Calculated properties

Task: estimate the DFT-PBEsol result for a neutral O vacancy (site 12 of 12) in VNb4O12 (P1) (34-atom cell).
Answer: computed widest gap near the Fermi level 1.831 eV and computed gap between filled and empty levels 0.051 eV

Q: What does SOGGA give for the CoNi2Zn(100) surface (I4/mmm, #139) (7.1 Å thick film)?
A: The work function is 4.70 eV.

Task: estimate the HISS result for the elpasolite Rb2NaCrF6(110) surface (5.9 Å thick film).
Answer: electron affinity 1.55 eV

Q: What does DFT-PBEsol give for the Ti2TaCo3(101) surface (P4/mmm, #123) (11.0 Å thick film)?
A: The density of states within about 0.2 eV of the Fermi level is 0.725 states/eV per atom, the spin polarisation near the Fermi level is 0.19 % and the largest spin moment on one atom is 0.685 μB.

Task: estimate the DFT-PBEsol result for a Pd atom occupying a Si lattice site (PdSi) (site 2 of 2) in SiO2 (P21, #4) (1 of 16 replaced).
Answer: net spin moment of the cell 2 μB and largest spin moment on one atom 0.715 μB

Q: What does rev-vdW-DF2 give for the TiWMoAl(110) surface (F-43m, #216) (4.4 Å thick film) (remark: doubtful: it includes the strain energy of another functional's geometry)?
A: The surface energy is 2.32 J/m2.

Q: What does DFT-r2SCAN give for the neutral In vacancy (VIn) in Hf5In3 (P63/mcm, #193) (simulation box of 32 atoms)?
A: The density of states within about 0.4 eV of the Fermi level is 0.852 states/eV per atom.

Task: estimate the DFT-r2SCAN result for a La atom occupying a Sr lattice site (LaSr) in SrMg11Pt (C2/m, #12) (1 of 4 replaced).
Answer: density of states within about 0.4 eV of the Fermi level 0.467 states/eV per atom